Computed values

## film of disilicon dinitride oxide (110) (Cmc2<sub>1</sub>) on zirconia(001) (P4<sub>2</sub>/nmc)
r2SCAN+rVV10 results
work of separation per unit area: 2.64 J/m2
shortest nearest-neighbor distance across the interface: 1.66 Å
interfacial dipole: 0.611 eV

## film of tungsten disilicide (001) (I4/mmm) on molybdenum disilicide (001) (I4/mmm), coincidence cell 3
r2SCAN+rVV10 results
work of separation per unit area: 3.21 J/m2
shortest nearest-neighbor distance across the interface: 2.20 Å
contact potential difference: 0.0112 eV

## film of cesium fluoride (110) (Fm-3m) on cesium auride (110) (Pm-3m), coincidence cell 2
r2SCAN+rVV10 results
work of separation per unit area: 0.558 J/m2
shortest nearest-neighbor distance across the interface: 2.81 Å
interfacial dipole: -0.761 eV

## dinickel boride (101) (I4/mcm) deposited on silicon(110) (Fd-3m)
r2SCAN+rVV10 with HSE06 band edges results
remark: this method failed a lab check: a barrier's change between two metals on one substrate
n-SBH: 0.548 eV
p-SBH: 0.568 eV